Calculations on a sheet of scacchite (MnCl2) (space group R-3m) (3 layers) with rev-vdW-DF2 (remark: not the ground state) yield a largest atomic spin magnetic moment of 4.436 Bohr magnetons.